Simulation summary

crystal	case	theory	remark	thermodynamic charge-state transition energy (0/-1) from the top of the silicon valence band [eV]	E$_C$ − E$_t$ (0/-1, Si) [eV]	trap energy E$_T$ − E$_V$ for the 0/-1 transition, with respect to the a-SiO$_2$ valence band [eV]	E$_C$ − E$_t$ (0/-1, a-SiO$_2$) [eV]
interstitial H near the interface of SiO2 on Si(111)	3.4 Å into the amorphous SiO2 from interface 1, bonded to 1 O at charge +1, bonded to 1 Si at charge -1	DFT-HSE06	one site in one model; a metastable level; includes a wider rearrangement of the stack; its rebonding leaves an atom further out short of a bond; the H stays a proton, with its electrons on the stack's own atoms; this method missed its lab check	0.61	0.52	4.15	3.32